Relaxed structures from a DFT study of interstitial O near the interface of amorphous Al2O3 on amorphous In3GaZn2O8

They can include metastable forms and reference structures, such as a clean host or a free molecule. Learned potentials proposed many of the starting structures, and made any amorphous part.

A periodic cell (Al104Ga20In60O317Zn40, charge -2), relaxed in HSE06:
541
Lattice="11 11 0 -11 11 0 0 0 26.1985" pbc="T T T"
O 7.552 9.429 0.242
O 0.321 21.012 0.194
In -2.671 3.547 0.286
O -3.625 9.422 0.268
O 5.446 7.174 0.398
In 2.773 14.579 0.401
O -5.488 7.161 0.569
Zn 3.332 11.401 0.643
In -2.613 14.303 0.558
In 2.594 3.758 0.664
Zn 6.831 11.136 0.809
Zn -7.369 11.36 0.818
O -1.623 5.146 1.032
Ga -5.245 5.285 1.018
O -1.726 16.043 1.042
Ga -5.264 16.323 0.976
In 3.44 7.546 1.074
O 1.305 7.814 1.067
O 6.006 14.186 1.074
In 3.462 18.413 1.093
O 1.3 18.62 1.104
In -1.6 20.042 1.073
In -1.864 9.02 1.204
O -0.709 10.722 1.155
O -4.867 14.264 1.16
Zn -4.26 10.885 1.27
O 3.885 5.233 1.418
In 0.164 6.079 1.403
O 3.868 16.155 1.366
In 0.183 16.882 1.434
Zn 0.04 2.49 1.567
O -1.829 2.28 1.67
O -7.772 9.64 1.731
O 3.225 9.752 1.718
Zn 0.2 13.553 1.763
Zn -9.683 9.706 1.928
Zn 1.195 9.824 1.864
O -7.71 13.073 1.967
O 3.349 13.084 1.957
O -1.68 13.16 2.011
O 1.066 4.001 2.278
O -1.658 7.436 2.441
O 1.068 15.126 2.38
O -1.496 18.444 2.394
O 0.825 0.835 2.513
O 5.875 11.098 2.479
O 8.862 10.461 2.562
O -5.53 11.181 2.647
O 0.961 11.902 2.647
O -4.472 5.659 2.738
Zn -2.542 5.657 2.671
O -2.695 10.481 2.714
In 5.38 13.124 2.726
Zn -2.515 16.723 2.706
O -4.451 16.789 2.667
In -5.673 13.272 2.786
Ga -0.956 11.278 3.009
O -7.1 7.232 3.144
O 3.871 7.33 3.117
Zn 4.056 5.271 3.415
Zn 4.041 16.096 3.36
Zn -2.127 2.708 3.504
O -0.019 9.536 3.547
In 4.231 9.529 3.537
Ga 10.322 11.102 3.456
Ga -8.728 12.561 3.482
Ga 2.41 12.608 3.532
O 0.521 6.574 3.575
In -6.825 9.481 3.602
O 0.265 20.462 3.626
O 0.593 17.548 3.693
Zn -2.177 13.742 3.78
O 7.168 12.96 3.939
O -1.585 4.489 4.023
O -3.944 13.016 3.99
Ga -0.885 7.805 4.111
O -1.573 15.537 4.086
Ga -0.778 18.761 4.118
O 6.081 8.956 4.224
In 7.25 10.698 4.156
O 4.738 14.482 4.156
O -6.309 14.632 4.216
In 0.611 4.495 4.287
Zn 2.248 7.201 4.265
O -4.983 8.917 4.269
O 3.6 11.422 4.311
Zn 2.347 18.099 4.338
In -3.869 10.685 4.401
O -7.807 11.256 4.428
In 0.656 15.494 4.395
O -0.967 1.475 4.594
In -4.625 6.891 4.568
In 6.428 6.933 4.554
O -1.104 12.293 4.569
O 2.601 5.364 4.84
O 1.723 2.646 4.874
O 2.701 16.273 4.886
O 1.78 13.624 4.951
O -2.462 18.192 4.993
O -2.52 7.158 5.05
O 2.813 8.819 5.171
Zn 0.992 9.634 5.233
O -8.047 8.665 5.298
Zn 1.234 20.552 5.371
O 8.8 10.191 5.58
In 6.3 13.905 5.585
O -4.185 5.002 5.686
In -4.752 13.917 5.674
O -4.149 16.039 5.687
O -0.219 8.148 5.884
O -2.432 10.148 5.903
O -0.164 19.171 5.919
In -2.079 5.015 6.038
O 6.376 11.529 6.015
Zn -6.831 11.51 6.093
O -4.828 11.543 6.056
Zn 4.359 11.549 6.058
In -2.056 16.014 6.102
In 3.07 3.937 6.183
O 5.099 6.962 6.203
O 0.067 4.885 6.268
In 3.113 14.903 6.284
O -5.792 6.971 6.35
O 0.104 15.904 6.357
Zn 1.129 1.626 6.499
In -1.776 12.007 6.525
In 9.115 12.073 6.453
Zn 1.184 12.601 6.548
O -6.575 13.416 6.593
O 4.534 13.431 6.641
O -2.901 2.971 6.746
O -2.908 13.942 6.74
O 1.04 10.678 6.836
In -2.131 19.436 6.806
In -2.191 8.361 6.934
O -9.809 10.688 6.892
Zn 0.349 6.61 7.002
In 3.818 8.294 7.031
Zn 0.367 17.641 7.078
In -7.093 8.263 7.186
Zn -5.143 5.471 7.348
Zn -5.182 16.534 7.287
O -0.405 13.152 7.441
O -0.427 1.994 7.512
O 4.306 10.295 7.578
O 2.079 2.879 7.732
O -1.686 6.402 7.665
O -6.713 10.301 7.669
O -1.671 17.462 7.657
O 1.767 7.762 7.822
O 2.132 13.81 7.807
O 7.166 8.742 7.937
O 1.776 18.791 7.914
In -4.557 10.776 8.022
In 6.433 10.756 8.002
O 4.152 4.736 8.055
O 4.151 15.727 8.124
O -3.854 8.77 8.155
Ga 0.895 9.453 8.168
Ga 0.925 20.5 8.232
O 8.35 11.555 8.38
O -2.641 11.618 8.458
In 4.016 13.521 8.727
In -7.034 13.572 8.683
O -0.833 9.112 8.787
In -3.227 13.795 8.844
In 7.774 13.762 8.841
O -0.827 20.195 8.837
O -4.2 4.789 8.949
O -5.064 12.754 8.899
O -4.189 15.865 8.887
O 5.954 12.699 8.956
In 0.351 3.022 9.091
O 4.356 8.005 9.145
In 0.351 14.022 9.118
Zn -2.406 5.589 9.271
O -6.654 8.072 9.32
Zn -2.375 16.614 9.258
O -1.576 3.836 9.701
O -1.587 14.857 9.742
Zn 2.253 7.507 9.771
In 6.531 8.114 9.807
O 1.816 9.636 9.778
In 3.954 10.059 9.822
O -9.206 9.691 9.862
In -7.079 10.146 9.875
Zn 2.258 18.536 9.857
In 4.794 5.224 10.015
O 3.3 12.018 9.971
O -7.763 12.118 9.994
In -4.468 8.227 10.057
In 4.798 16.206 10.078
O 6.061 10.127 10.167
In -1.753 11.119 10.243
In 9.274 11.069 10.15
Ga -0.87 8.052 10.338
O -4.978 10.289 10.268
O -0.106 12.291 10.295
O -0.166 1.354 10.38
O 1.801 3.763 10.374
O -2.513 7.186 10.446
O 1.749 14.782 10.434
O -2.516 18.219 10.417
Ga -0.866 19.081 10.368
O 0.515 6.92 10.626
Zn 1.544 11.431 10.633
Zn -9.516 11.47 10.686
O -6.396 14.283 10.692
O 4.57 14.253 10.735
O 0.502 17.938 10.672
Zn -5.061 12.633 10.899
O 7.963 12.647 10.882
O -3.044 12.714 10.935
Zn 5.949 12.656 10.949
O 3.189 6.325 11.019
O 5.986 6.518 11.112
O 3.171 17.312 11.079
O -5.021 6.483 11.187
O -1.185 9.518 11.522
Ga -8.024 13.797 11.545
O -1.168 20.536 11.55
Ga 2.935 13.83 11.591
In -1.753 2.922 11.842
In 1.41 5.328 11.823
In -1.816 14.012 11.933
In 1.375 16.345 11.887
O -7.308 9.547 12.03
O 3.714 9.5 11.993
Zn -3.131 6.346 12.161
Zn -3.172 17.465 12.167
In -6.554 7.488 12.296
In 4.466 7.459 12.282
O -8.908 12.347 12.325
O 2.082 12.343 12.29
O -0.15 3.983 12.397
O -0.196 15.024 12.515
O -3.057 4.484 12.585
O -4.774 8.581 12.633
Zn -5.504 10.362 12.735
O 5.349 12.193 12.702
O -5.695 12.253 12.68
O -3.051 15.607 12.683
O 2.896 4.13 12.825
O 6.204 8.514 12.756
Zn 5.523 10.308 12.771
O 2.877 15.142 12.872
O -0.965 1.421 13.343
Ga -1.097 8.958 13.301
O -0.966 12.419 13.319
Ga -1.077 19.989 13.328
O -2.341 7.582 13.498
O -2.304 18.605 13.53
Ga 0.852 1.463 13.629
In 2.454 9.405 13.637
Ga 0.86 12.433 13.623
O 0.602 8.367 13.73
In -8.536 9.475 13.689
O 0.626 19.406 13.766
O 0.866 5.677 13.969
O 3.395 7.471 13.995
O 0.884 16.689 14.037
O 3.417 18.559 14.025
Al -0.055 4.222 14.117
Ga -5.124 13.029 14.207
Ga 5.914 13 14.227
O 5.687 14.843 14.232
Al 0.002 15.21 14.246
Al -3.471 4.181 14.275
O -5.373 14.876 14.269
Al -3.575 15.207 14.304
Zn 3.786 4.48 14.396
O -3.308 13.423 14.436
Zn 3.86 15.411 14.407
O 1.36 10.921 14.544
O 7.711 13.391 14.497
In -3.901 8.523 14.561
In 7.124 8.526 14.611
O -9.639 10.986 14.603
O -4.693 10.453 14.653
O 6.4 10.485 14.674
O 0.941 2.918 14.751
O -1.583 9.933 14.813
O 0.998 13.862 14.762
Al 0.734 7.072 14.941
O 9.435 9.948 14.855
O -1.572 4.504 14.958
Al 0.757 18.109 14.973
In -1.842 12.095 15.214
In 9.153 12.087 15.246
O -1.464 15.434 15.238
O -3.736 5.669 15.346
O -3.702 16.653 15.398
O 3.08 9.343 15.684
O -7.931 9.398 15.748
O -0.815 7.23 15.844
O 4.048 5.758 15.936
Al -2.039 5.931 15.925
Al -7.351 7.641 15.866
Al 3.634 7.605 15.85
O 5.633 7.649 15.934
O -5.369 7.675 15.934
O -5.768 12.568 15.931
O 4.062 16.77 15.901
O -0.783 18.267 15.878
O 5.274 12.559 15.96
Al -2.023 16.99 16
O 1.912 6.856 16.199
O 1.942 17.898 16.224
O 3.003 3.539 16.304
Al -1.232 8.946 16.287
Al -9.167 10.544 16.305
Al 1.848 10.489 16.255
Al -4.866 11.057 16.278
Al 6.183 11.059 16.304
O 3.06 14.522 16.297
Al -1.229 19.969 16.327
Al -5.226 5.838 16.399
Al 5.763 5.841 16.42
Al 1.213 2.667 16.509
O 8.086 8.435 16.616
O -2.93 8.489 16.596
Al 1.287 13.631 16.551
O -0.613 2.093 16.7
O -3.185 11.411 16.743
O -0.569 13.052 16.681
Al 2.401 16.199 16.686
Al 2.381 5.207 16.758
O 7.853 11.39 16.834
O 2.113 12.109 16.834
O 0.308 9.668 16.906
O -8.969 12.171 16.918
Al 4.555 13.835 17.003
Al -6.466 13.869 16.966
O 0.697 15.354 16.964
O 0.29 20.735 16.959
O 0.666 4.315 17.115
Al -1.195 14.645 17.231
O -5.265 15.171 17.239
O 5.737 15.169 17.251
O -5.506 9.848 17.386
O 5.519 9.825 17.352
Al -1.23 3.557 17.489
O -2.12 5.124 17.497
Al -4.461 8.28 17.472
Al 6.531 8.263 17.484
O -2.093 16.218 17.589
O -2.932 13.904 17.7
O 3.89 7.739 17.876
O -7.136 7.764 17.861
O 8.034 13.865 17.883
O -4.367 6.407 17.959
O -4.379 17.395 17.974
Al -3.729 4.447 18.13
Al -3.706 15.449 18.088
O 2.598 10.212 18.151
O -8.411 10.281 18.222
Al -6.915 9.417 18.347
Al 4.117 9.412 18.333
Al -3.087 12.265 18.286
Al 7.893 12.213 18.399
O 2.564 16.321 18.436
O 2.577 5.328 18.507
O -6.811 13.049 18.463
O 4.19 12.976 18.484
Al 0.879 9.582 18.654
Al 2.514 12.087 18.695
Al -8.466 12.156 18.744
O 1.458 13.608 18.657
Al 0.836 20.639 18.695
O 1.412 2.582 18.883
Al 2.716 17.976 18.948
Al 1.104 15.392 19.034
Al 1.134 4.384 19.123
Al 2.819 6.973 19.055
O 1.367 7.948 19.15
O -4.533 11.656 19.126
O -0.768 14.529 19.061
O -4.18 8.564 19.22
O 6.841 8.554 19.221
O 6.448 11.607 19.212
O 1.345 19.027 19.172
O -0.843 3.481 19.271
O -0.807 9.093 19.255
O -1.666 11.897 19.263
O -0.846 20.101 19.285
O 0.818 11.259 19.395
O 9.328 11.882 19.394
Al -0.117 12.879 19.384
O 0.052 16.788 19.387
O 0.021 5.723 19.474
Al -0.122 1.856 19.603
O -10.215 11.216 19.6
Al -3.783 6.845 19.677
Al -3.78 17.851 19.674
O -3.445 15.653 19.838
O -3.502 4.745 19.889
Al -0.321 7.429 19.881
Al -1.548 16.04 19.866
Al -0.332 18.444 19.899
Al -1.57 5.051 20.043
O -2.076 6.818 20.007
O 4.534 9.525 20.047
Al 4.999 12.481 20.016
Al -5.926 12.557 19.96
O -2.076 17.808 20.016
O -6.478 9.388 20.131
Al -1.513 10.389 20.199
Al -4.628 10.015 20.274
Al 6.314 9.958 20.299
Al 9.461 10.349 20.28
O -7.65 11.904 20.408
O 3.256 11.865 20.456
O 3.453 17.799 20.538
O 3.542 6.75 20.659
O 1.852 4.305 20.92
O 6.016 6.302 20.855
O -5.041 6.429 20.869
O 1.827 15.354 20.856
O -3.028 10.274 21.001
O -5.099 13.831 20.97
O 5.891 13.83 20.959
O 7.94 10.233 21.064
O 0.46 12.976 21.094
O 0.412 1.901 21.345
Al -6.153 7.796 21.302
O 1.969 9.753 21.325
Al 1.026 11.268 21.318
Al -4.722 15.572 21.252
Al 6.131 15.667 21.303
O -5.442 11.381 21.36
Al 3.696 10.335 21.52
Al -7.197 10.518 21.499
Al -10.063 11.185 21.498
O 5.529 11.344 21.454
O 0.145 7.404 21.576
O -8.916 9.847 21.581
O -0.562 10.53 21.622
O -1.134 15.645 21.557
Al 2.955 16.5 21.611
O 0.172 18.422 21.601
Al 2.95 5.46 21.702
Al 4.956 7.483 21.698
O -1.223 4.696 21.752
O 10.395 10.393 21.755
O 6.207 8.743 21.899
O -4.806 8.842 21.922
Al 1.349 14.112 22.023
Al 1.371 3.105 22.117
Al 6.487 12.664 22.222
O 4.412 15.619 22.156
O 4.32 4.528 22.329
Al 1.657 8.197 22.28
Al -4.484 12.663 22.309
Al 1.707 19.136 22.383
O 3.63 8.54 22.502
Al 0.114 16.738 22.482
Al 0.143 5.839 22.602
O -7.384 8.265 22.57
Al 7.555 9.534 22.629
Al -3.407 9.646 22.61
O -2.835 13.322 22.636
O 8.156 13.178 22.7
O -3.84 4.781 22.844
O 1.946 6.402 22.784
O -3.795 15.849 22.794
O 1.89 17.274 22.787
Al -2.26 3.913 22.938
O 2.78 13.538 22.922
O -8.293 13.342 23.033
Al -2.127 15.158 22.957
O 1.063 11.484 23.176
O 0.716 4.132 23.334
Al -0.397 10.186 23.332
O -7.018 10.93 23.322
O 0.582 14.992 23.313
O -1.943 9.049 23.36
O 3.808 10.976 23.371
Al 4.227 14.388 23.422
O -2.031 19.865 23.44
Al -0.541 20.954 23.447
O 5.101 6.76 23.481
O -3.982 11.122 23.528
O -10.026 11.35 23.488
O 7.05 11.001 23.597
O 5.551 13.183 23.65
Al -6.896 14.295 23.55
O 0.764 8.843 23.729
O -5.447 13.301 23.696
O -1.235 16.884 23.674
O 0.732 19.744 23.849
Al -8.387 11.799 23.926
Al 2.507 12.048 23.919
O -0.897 6.154 23.954
O -5.856 6.562 24.049
Al 4.113 8.087 24.131
Al -4.553 16.794 24.097
Al -4.339 5.816 24.234
Al -6.872 7.931 24.203
Al 8.36 12.199 24.213
Al -2.436 12.596 24.216
Al 5.321 10.936 24.285
Al -1.645 7.624 24.396
Al -5.565 10.879 24.394
Al -1.806 18.344 24.381
O -1.181 11.354 24.525
O -1.644 3.557 24.563
O 9.785 11.244 24.581
O -1.661 14.376 24.553
O -3.366 7.239 24.75
O -5.685 9.157 24.793
O 5.371 9.197 24.755
O -3.524 18.105 24.774
Al 0.069 3.959 24.945
Al 0.074 14.67 24.963
O 4.336 14.675 25.152
O 2.843 7.953 25.274
O -7.027 14.29 25.331
O 2.787 18.993 25.331
Al 0.483 0.606 25.379
O -4.714 15.672 25.434
Al 1.108 8.565 25.499
O 2.611 12.648 25.542
O -8.691 11.606 25.609
O 7.454 12.795 25.591
O -3.517 12.912 25.578
Al 5.701 13.514 25.576
Al -5.256 13.63 25.593
Al 0.98 19.342 25.61
O -4.208 4.802 25.666
Al -4.544 8.171 25.711
Al 6.505 8.249 25.74
O 0.386 2.354 25.8
O -0.74 8.224 25.784
O -0.798 18.734 25.757
O 1.312 10.306 25.912
Al -0.023 11.468 25.907
O 5.181 11.735 25.874
O -5.754 11.777 25.929
O 1.083 4.957 25.993
O 0.097 13.216 26.024
O 1.075 15.716 25.968
